DFT-PBEsol predicts that Co4FeRu3 [Im-3m] has a net moment of 1.46 μB/atom.

hybrid DFT (HSE06) gives AlB2N3 [P-4m2] (+1.5% biaxial strain in the (001) plane) a strain normal to the (001) plane of -0.823 %.

hybrid DFT (HSE06) predicts that As2Na4Zn [R-3m] (-1.6% biaxial strain in the (0001) plane) has a calculated smallest direct gap of 1.336 eV, an energy relative to the unstrained cell of 2.438 meV/atom and a mean in-plane stress, positive in tension of -0.924 GPa.

DFT-PBEsol predicts that CuLiSb2Sr2 [P-6m2] (on the lattice of LiSr2CuAs2) has a calculated band gap of 0.00 eV.